Simulation summary

| crystal | case | theory | remark | result |
|---|---|---|---|---|
| TiN (100), bare | reaction MoOCl4 → MoOCl3* + Cl* at a full inhibitor layer of acetylacetone (enol) (bound by Hacac → C5H7O2* + ½ H2; 3.4 per nm²), 1.78 nm² cell | r2SCAN+rVV10 | its electronic state is in doubt | net Bader charge of the reacting Ti atom at the TS 1.91 e; net Bader charge of the reacting Mo atom at the TS 2.08 e; net Bader charge of the reacting Cl atom at the TS -0.73 e |
| single Rh adatom on suspended single-layer 1H-MoS2 containing one S vacancy in its upper face, at 6% biaxial tension | where it lands from below | r2SCAN+rVV10 | - | Rh Bader charge -0.07 e; Hirshfeld atomic spin moment, Rh 0.02 μ_B; net magnetic moment (spin) 1 μ_B; minimum Rh–S distance 2.21 angstrom; minimum Rh–Mo distance 2.61 angstrom |
| initially clean Al(110) after adsorption of 4.4 N atoms per nm² | reaction NH3(g) → N(surface) + 3/2 H2(g), 0.90 nm² cell | rev-vdW-DF2//r2SCAN+rVV10 | r2SCAN+rVV10 missed its lab check; a rebuilt layer, which a real surface needn't reach | ΔEr averaged over coverage from 0 to this value -0.78 eV |
| initially bare anatase TiO2(101), after replacing 3.4 O per nm² by 2 F each | removal of one surface atom as TiF4(g), 1.16 nm² cell | HSE06//r2SCAN+rVV10 | not checked against measurements; an upper bound | energy of removal at the most favourable site found, using surface ligands where any are needed 2.75 eV |